Calculated properties

Rb2PbUSe4 [P2/m]; r²SCAN+rVV10 shifted to the HSE06 gap; RI at 589 nm (close to the ab-plane normal): 2.32; real part of the refractive index at 589 nm with the electric field 5° off the a axis: 2.60; n_b(589 nm): 2.63
C11H18Cl2N4OPdS [P-1]; r²SCAN+rVV10 shifted to the HSE06 gap; refractive index at 589 nm at 23° to the c axis: 1.65; real part of the refractive index at 589 nm with the electric field 36° off the a axis: 1.78; index of refraction at 589 nm along a principal axis tilted 7° from b: 1.80
CsSmZnTe3 [Cmcm]; r²SCAN+rVV10 shifted to the HSE06 gap; index of refraction along a at a wavelength of 589 nm: 3.06; n_b(589 nm): 2.65; refractive index for 589 nm light polarised parallel to the c-axis: 2.91
SrPuN2 [R-3m]; r²SCAN shifted to the HSE06 gap; refractive index perpendicular to the c axis at 589 nm: 4.33; refractive index for 589 nm light polarised parallel to the c-axis: 2.53
KNbPSe5 [C2/m]; r²SCAN+rVV10 shifted to the HSE06 gap; real part of the refractive index at 589 nm with the electric field 33° off the a axis: 2.84; refractive index at 589 nm at 43° to the c axis: 2.98; n_b(589 nm): 3.26
Ag2CuPtO4 [P2/m]; r²SCAN shifted to the HSE06 gap; n(589 nm, E ⊥ ab): 2.62; n_b(589 nm): 3.12; index of refraction along a at a wavelength of 589 nm: 3.30
KCuTiS3 [P21/m]; r²SCAN shifted to the HSE06 gap; real part of the refractive index at 589 nm with the electric field 28° off the a axis: 2.68; n_b(589 nm): 3.42; refractive index at 589 nm at 50° to the c axis: 3.98
AgAlSe2 [P-4m2]; r²SCAN+rVV10 shifted to the HSE06 gap; refractive index perpendicular to the c axis at 589 nm: 2.61; refractive index for 589 nm light polarised parallel to the c-axis: 2.70 [experiment: AgAlSe2 (chalcopyrite, I-42d): refractive index 2.47]
Li4PbSnO6 [C2]; r²SCAN shifted to the HSE06 gap; RI at 589 nm (close to the ab-plane normal): 1.95; n_b(589 nm): 2.00; real part of the refractive index at 589 nm with the electric field 7° off the a axis: 2.00
LaInS2 [P63/mmc]; r²SCAN+rVV10 shifted to the HSE06 gap; refractive index perpendicular to the c axis at 589 nm: 2.93; refractive index for 589 nm light polarised parallel to the c-axis: 2.95
Ta2Si2O8(SO4) [Cc]; r²SCAN shifted to the HSE06 gap; refractive index at 589 nm nearly normal to the bc plane: 1.71; n_b(589 nm): 1.74; refractive index at 589 nm at 8° to the c axis: 1.75
Tl2HgGeTe4 [I-42m]; r²SCAN+rVV10 shifted to the HSE06 gap; refractive index perpendicular to the c axis at 589 nm: 3.71; refractive index for 589 nm light polarised parallel to the c-axis: 4.57
Ag5PtCl12 [P-1]; r²SCAN+rVV10 shifted to the HSE06 gap; RI at 589 nm (close to the ab-plane normal): 1.88; index of refraction at 589 nm along a principal axis tilted 58° from b: 2.18; real part of the refractive index at 589 nm with the electric field 31° off the a axis: 2.54
Cu2PdO4 [P-1]; r²SCAN shifted to the HSE06 gap; refractive index at 589 nm at 27° to the c axis: 3.41; real part of the refractive index at 589 nm with the electric field 44° off the a axis: 5.08; index of refraction at 589 nm along a principal axis tilted 45° from b: 5.65
K2MnI2Br2 [C2/m]; r²SCAN+U+rVV10 shifted to the HSE06 gap; refractive index at 589 nm nearly normal to the bc plane: 1.87; refractive index at 589 nm at 4° to the c axis: 1.90; n_b(589 nm): 1.91
Mn(VO)2(PO4)2·4H2O [I4/m]; r²SCAN+U shifted to the HSE06 gap; refractive index perpendicular to the c axis at 589 nm: 1.66; refractive index for 589 nm light polarised parallel to the c-axis: 1.88
CsBiP2S6 [P21]; r²SCAN+rVV10 shifted to the HSE06 gap; real part of the refractive index at 589 nm with the electric field 18° off the a axis: 2.59; n_b(589 nm): 2.60; refractive index at 589 nm at 23° to the c axis: 2.65
MnAu2(CN)8·8H2O [P-1]; r²SCAN+rVV10 shifted to the HSE06 gap; real part of the refractive index at 589 nm with the electric field 12° off the a axis: 1.49; index of refraction at 589 nm along a principal axis tilted 10° from b: 1.66; refractive index at 589 nm at 26° to the c axis: 1.72
Cs2Bi2PaTe6 [C2/m]; r²SCAN+rVV10 shifted to the HSE06 gap; n(589 nm, E ⊥ ab): 2.60; real part of the refractive index at 589 nm with the electric field 4° off the a axis: 3.00; refractive index n for 589 nm light polarised nearly perpendicular to (010): 3.02
K2MoS4 [Pnma]; r²SCAN+rVV10 shifted to the HSE06 gap; index of refraction along a at a wavelength of 589 nm: 2.68; n_b(589 nm): 2.90; refractive index for 589 nm light polarised parallel to the c-axis: 2.82
Cu2InAlSe2S2 [P1]; r²SCAN shifted to the HSE06 gap; refractive index at 589 nm at 18° to the c axis: 2.88; index of refraction at 589 nm along a principal axis tilted 38° from b: 2.92; real part of the refractive index at 589 nm with the electric field 38° off the a axis: 2.92
C18H26N2O10P2 [P-1]; r²SCAN+rVV10 shifted to the HSE06 gap; real part of the refractive index at 589 nm with the electric field 34° off the a axis: 1.53; refractive index at 589 nm at 50° to the c axis: 1.74; refractive index n for 589 nm light polarised nearly perpendicular to (010): 1.76
K2Mn3F8 [C2/m]; r²SCAN+U shifted to the HSE06 gap; refractive index at 589 nm nearly normal to the bc plane: 1.42; refractive index at 589 nm at 4° to the c axis: 1.43; n_b(589 nm): 1.43
LaBi6O4(PO4)4 [P-1]; r²SCAN shifted to the HSE06 gap; real part of the refractive index at 589 nm with the electric field 25° off the a axis: 2.12; refractive index at 589 nm at 37° to the c axis: 2.25; refractive index at 589 nm at 53° to the c axis: 2.66